Computed values

## a-In–Ga–Zn–O with cation ratio In:Ga:Zn = 1:3:2, O atom (bonded to 1 In and 2 Ga at 1.82 to 2.11 Å), quenched sample no. 6, free of defects
LAK on r2SCAN geometries results
remark: such values missed their lab check; a learned potential made the glass
quadrupole coupling C_Q of ¹⁷O: 3.85 MHz

## hexagonal gallium nitride, $\mathrm{F_{N}}$–$\mathrm{B_{Ga}}$, charge +1, spin 1/2, about C1 symmetry, nucleus: Ga with 3 N at 1.95 to 1.96 Å, with the most spin
DD-PBE0 on HSE06 geometries results
remark: this charge is never the stable one
quadrupole coupling eQVzz/h of ⁶⁹Ga: 28.1 MHz
net spin on the atom (in its Voronoi cell): 0.363 electrons

## cubic ordered Ga$_{0.875}$Al$_{0.125}$As (F$\bar{4}$3m), $\mathrm{Cd_{Ga}}$ defect, site 24g of an ordered alloy, 4 As neighbours, ⟨d⟩ = 2.46 Å
HSE06 + a hydrogenic model with r2SCAN's band mass results
remark: spin-orbit coupling matters here, and is left out; not checked against measurements
transition level above valence band (0/-1): 0.04 eV
transition level below conduction band (0/-1): 1.45 eV

## Al substituting for one N atom in the outermost layer of the TiN(100) surface, aluminum relaxes away from the ideal site
rev-vdW-DF2 results
remark: this method missed its lab check on pure metals; reference state: run without spin, though it may be magnetic
segregation energy (from the like site 4.3 Å deep, negative if this site is favored): -5.22 eV

## adsorbate-free RuAl(110), ordered monolayer of the alkyne C12H5F17 (R-C≡CH → RCC* + ½ H2, R = 1H,1H,2H,2H-perfluorodecyl), 3.19 × 10¹⁴ molecules/cm², 2 per cell
r2SCAN+rVV10 on rev-vdW-DF2 geometries results
remark: not checked against measurements; r2SCAN+rVV10's magnetism here may be an artefact
reaction energy per molecule (from the uncoated surface and the gas, negative if favourable): -3.24 eV
work function of the uncoated surface: 4.81 eV

## gas-phase TiH$_3$F···BH$_3$ adduct formed prior to ligand exchange to TiH$_4$ and BH$_2$F, S = 0
r2SCAN-D4//ωB97X-D3(BJ) results
remark: not checked against measurements
enthalpy at 298 K relative to the separated reactants: -248.6 kJ/mol

## clean β-Si$_3$N$_4$(0001) slab, N atom (bonded to 2 C and Ta) of intact adsorbed Ta(NtBu)(NEt2)3, adsorption density 0.67 nm⁻²
PBEsol ΔSCF on r2SCAN+rVV10 geometries results
remark: its lab check passed, but had no case like this; the surface is metastable, as it has a lower form
core-level N 1s binding energy (from the vacuum level of the adsorbate-free surface, calibrated to one measured line): 404.35 eV
core-level N 1s binding-energy shift (relative to the substrate's own line): 1.54 eV

## Si$_4$O$_5$N$_2$ glass, reaction Si-N + HCl → Si-Cl + H-N of one molecule with one Si-N bond, one representative 1.71 Å bond, attacked Si coordinated by 1 O and 3 N, leaving N by 3 Si at 113° and 119° to that bond
r2SCAN+rVV10 results
remark: not checked against measurements; a learned potential made the glass
energy of the molecule beside the bond before it reacts (relative to the free gas and the empty glass): 0.07 eV